Calculated properties

A surface O atom (bonded to 2 H and La; donating an H bond to O; 0.7 Å above the adsorbate-free surface's top heavy atom) beside reacted SiHCl3 (split into Cl2HSi (on O) and Cl (on La)) on La<sub>2</sub>O<sub>3</sub>(0001) (hexagonal, hydroxylated, 10.0 OH/nm²) (θ = 0.83 nm⁻²) was studied in r2SCAN on r2SCAN+rVV10 geometries (remark: one of several forms of this termination; the surface is metastable, as it has a lower form; other products may be lower; a little less sure, as it converged slowly), where its Bader charge of O with the core hole (hole charge included) equals -0.84 e.